GGA-PBEsol gives a sheet of Hf2SnS3Se3 (strained -1.5% along both in-plane axes) (remark: doubtful) a CBM depth below vacuum of 5.68 eV. rigid-ion Morse (force field) gives Li6ZnO4 in P42/nmc (+0.5% biaxial strain in the (001) plane) an E_strain of 0.173 meV per atom and a mean in-plane stress σ_∥ (positive = tensile) of 0.667 GPa. AM05 predicts that HfGeSi2O8 in Imm2, no. 44 (ε_biax = +1% in the (001) plane) has a calculated minimum direct band gap of 2.673 eV. PBE+D3(BJ) gives a sheet of In2SeS (remark: doubtful) a CBM depth below vacuum of 4.54 eV. PET-MAD-S 1.6+D3(BJ) (machine-learned potential) predicts that Cd3S2Se in P3m1 (-3% biaxial strain in the (0001) plane) (remark: without LO-TO splitting) has a highest phonon wavenumber at q = 0 (without LO–TO splitting) of 313 cm^-1. PBE+U predicts that HgMnSbO4 in P4_322, no. 95 has a ΔH_f of -1.41 eV atom⁻¹. r²SCAN gives Pt4Pd3NiSi8 in Pm, no. 6 (ε_biax = +2% in the (001) plane) a lattice parameter along the a axis of 6.115 angstrom, a lattice parameter b of 3.589 angstrom, a c of 10.90 angstrom, a density of 9.604 g/cm3, an avg. NN distance r_NN of 2.410 angstrom and a shortest Ni nearest-neighbour distance of 2.353 angstrom. GGA-PBEsol gives HfZr2SnO8 in Pmm2, no. 25 (remark: doubtful) a directionally averaged hole effective mass (harmonic mean) of 1.701 m_0.